crystal; space group; case; functional; remark; result
indium telluride In2Te3; Imm2; (110) surface plane, top layer Te, then In; r2SCAN+rVV10; -; outer atoms move out from slab middle (Te) 0.06 Å
L12 Ni3Mn; -; migration of the nickel vacancy, path: the easiest; r2SCAN on a learned potential's paths; -; migration barrier 1.22 eV
La5O2NS4; C2/m; C on O's site, site 4i at 0.5 0 0.09; r2SCAN with HSE06 band edges; further charges may be stable; "unpaired electrons (charge +3) 1; unpaired electrons (charge +2) 0.00; unpaired electrons (charge 0) 0.00; unpaired electrons (charge -1) 1; unpaired electrons (charge -2) 0.00"
YScO4; Cm; V(Sc) center, in equilibrium with the competing phases the host would decompose into; r2SCAN with HSE06 band edges; further charges may be stable; formation energy with Fermi level in mid gap -0.08 eV